crystal	system	functional	remark	result
the reaction IrCl3* + Zn* → IrCl2* + ZnCl* on Ir(111)	-	harmonic transition-state theory on r2SCAN+rVV10//rev-vdW-DF2	the same calculation in rev-vdW-DF2 missed its lab check on barriers; the saddle is only one stage's, and another may be higher; DFT didn't follow the whole path	log10 k_fwd (s⁻¹ per site, unit coverages) at 200 °C 11.7; log10 k_fwd (s⁻¹ per site, unit coverages) at 300 °C 11.9; log10 k_fwd (s⁻¹ per site, unit coverages) at 400 °C 12.0
dissociation of adsorbed OH into adsorbed H and O on Ru(0001) with 5.9 preadsorbed I atoms per nm²	lateral cell area: 1.02 nm²	harmonic transition-state theory on r2SCAN+rVV10//rev-vdW-DF2	the same calculation in rev-vdW-DF2 missed its lab check on clean surfaces' barriers	200 °C forward rate constant, log10(k/s⁻¹) -0.1; 300 °C forward rate constant, log10(k/s⁻¹) 2.1; 400 °C forward rate constant, log10(k/s⁻¹) 3.6; log10 of the reverse reaction rate per site in s⁻¹ at unit coverages and 300 °C 0.1
TiI* dissociation to Ti* + I* at the N/Ti-terminated TiN(100) surface	-	harmonic transition-state theory on rev-vdW-DF2	this method missed its lab check on barriers	200 °C forward rate constant, log10(k/s⁻¹) 2.9; 300 °C forward rate constant, log10(k/s⁻¹) 4.4; 400 °C forward rate constant, log10(k/s⁻¹) 5.5; log10 of the reverse reaction rate per site in s⁻¹ at unit coverages and 300 °C 12.7
the reaction AlH(Cp)* → AlH* + (Cp)* on Al/Co-terminated CoAl(110)	-	harmonic transition-state theory on rev-vdW-DF2	this method missed its lab check on barriers	200 °C forward rate constant, log10(k/s⁻¹) 5.6; 300 °C forward rate constant, log10(k/s⁻¹) 7.0; 400 °C forward rate constant, log10(k/s⁻¹) 8.0; log10 of the reverse reaction rate per site in s⁻¹ at unit coverages and 300 °C 8.3
the reaction Ta((CH3)3CN)* → TaN* + CH3C(CH3)CH3* on N-terminated ε-TaN(10-11)	-	harmonic transition-state theory on optB88-vdW//rev-vdW-DF2	the same calculation in rev-vdW-DF2 missed its lab check on barriers; a lower path, on which other bonds change too, may exist; the barrier may be too low, as DFT didn't follow the whole path	200 °C forward rate constant, log10(k/s⁻¹) 0.0; 300 °C forward rate constant, log10(k/s⁻¹) 2.3; 400 °C forward rate constant, log10(k/s⁻¹) 4.0; log10 of the reverse reaction rate per site in s⁻¹ at unit coverages and 300 °C -4.7
the reaction CH2NCH* → CH2NC* + H* on Si-terminated NiSi2(111)	-	harmonic transition-state theory on RPBE//rev-vdW-DF2	the surface itself rearranges	200 °C forward rate constant, log10(k/s⁻¹) 3.6; 300 °C forward rate constant, log10(k/s⁻¹) 5.5; 400 °C forward rate constant, log10(k/s⁻¹) 6.8
dissociation of adsorbed SiBr₃I into SiBr₃* and I* on Si-terminated NbSi₂(101̄2)	-	harmonic transition-state theory on rev-vdW-DF2	this method missed its lab check on barriers	200 °C forward rate constant, log10(k/s⁻¹) 11.9; 300 °C forward rate constant, log10(k/s⁻¹) 12.0; 400 °C forward rate constant, log10(k/s⁻¹) 12.1; log10 of the reverse reaction rate per site in s⁻¹ at unit coverages and 300 °C -1.8; log10 of the reaction probability per incident gas molecule at 300 °C -0.1
SiH* → H* + Si* on Si-terminated tetragonal MoSi₂(112)	-	harmonic transition-state theory on rev-vdW-DF2	this method missed its lab check on barriers; the surface itself rearranges; the saddle is mainly another motion than the bond's breaking	200 °C forward rate constant, log10(k/s⁻¹) 8.8; 300 °C forward rate constant, log10(k/s⁻¹) 9.6; 400 °C forward rate constant, log10(k/s⁻¹) 10.1
Al(CH₃)Br(ads) → AlBr(ads) + CH₃(ads) on Mo(110)	-	harmonic transition-state theory on rev-vdW-DF2	this method missed its lab check on barriers; a bond is so stretched that an adsorbate may be little more than its pieces; the barrier may be far too high, as the path may not begin at the reactant's lowest pose; no saddle, as the path falls straight to the products	200 °C forward rate constant, log10(k/s⁻¹) 3.8; 300 °C forward rate constant, log10(k/s⁻¹) 5.2; 400 °C forward rate constant, log10(k/s⁻¹) 6.1
the reaction CH3CH* → CH3* + CH* on Si-terminated TaSi2(10-12)	-	harmonic transition-state theory on RPBE//rev-vdW-DF2	-	200 °C forward rate constant, log10(k/s⁻¹) -5.2; 300 °C forward rate constant, log10(k/s⁻¹) -1.9; 400 °C forward rate constant, log10(k/s⁻¹) 0.4; log10 of the reverse reaction rate per site in s⁻¹ at unit coverages and 300 °C -4.9
*Al(CH₃CH(CH₂)CH₃)3F → *Al(CH₃CH(CH₂)CH₃)2F + *CH₃CH(CH₂)CH₃ on RhAl(110) (Al/Rh termination)	-	harmonic transition-state theory on r2SCAN+rVV10//rev-vdW-DF2	the same calculation in rev-vdW-DF2 missed its lab check on barriers	200 °C forward rate constant, log10(k/s⁻¹) 5.0; 300 °C forward rate constant, log10(k/s⁻¹) 6.5; 400 °C forward rate constant, log10(k/s⁻¹) 7.5; log10 of the reverse reaction rate per site in s⁻¹ at unit coverages and 300 °C 0.4
elementary step SiH₃I* → SiH₃* + I* at the Si/Ti-terminated (0001) surface of Ti₅Si₃	-	harmonic transition-state theory on r2SCAN+rVV10//rev-vdW-DF2	the same calculation in rev-vdW-DF2 missed its lab check on barriers; run without spin, with rev-vdW-DF2's change with spin added; the program warned about an electronic state; an adsorbate has partly split; it probably has a faster way to split	200 °C forward rate constant, log10(k/s⁻¹) 6.8; 300 °C forward rate constant, log10(k/s⁻¹) 7.7; 400 °C forward rate constant, log10(k/s⁻¹) 8.4